crystal & system & functional & remark & energy relative to the bulk β (C2/m) phase and free H2O at 0 K [meV per cation] \\
\hline
free-standing (010) nanosheet of β-Ga$_2$O$_3$ (C2/m) containing 10 layers of cations & indexed in a 12.2 × 3.0 × 5.8 Å basis, double-sided H$_2$O adsorption, 7 per side per 69 Å² cell & LDA on r2SCAN+rVV10 geometries & not checked against measurements & -215.7 \\